First-principles data

Calculations on a neutral vacant Al site in Sc₃Ag₄Al₄ (#71) (Al-rich conditions) with DFT (r2SCAN) yield a formation energy E_f of 1.84 eV.
Calculations on a neutral vacant Te site in BiCuTe₂ (#62) (Te-rich conditions) with r2SCAN+D4 yield a formation energy E_f of 2.01 eV.